Simulation summary

r2SCAN+rVV10 predicts that the reaction Hf-O + H2 → Hf-H + H-O of one molecule with one Hf-O bond in HfSiO4 glass (at one 2.24 Å bond picked as typical, with the attacked Hf bonded to 6 O, and the leaving O to 1 Si and 2 Hf at angles of 104° and 127° to the bond, before the molecule comes) (remark: a learned potential made the glass) has a partial charge of the attacked hafnium from Bader analysis of 2.66 e and a net Bader charge on the departing O of -1.51 e.
r2SCAN+rVV10 predicts that the reaction Hf-O + HF → Hf-F + H-O of one molecule with one Hf-O bond in HfAl2O5 glass (product structure, from one representative bond of length 2.29 Å between the attacked Hf (bound to 7 O) and the departing O (bound to 3 Hf, at 94° and 103° to the bond)) (remark: a learned potential made the glass; other bonds change too; the molecule falls apart with no barrier) has a partial charge of the attacked hafnium from Bader analysis of 2.65 e, a net Bader charge on the departing O of -1.32 e, a Bader charge on the F atom of the molecule of -0.84 e and a partial charge (Bader) on the transferred H of 0.62 e.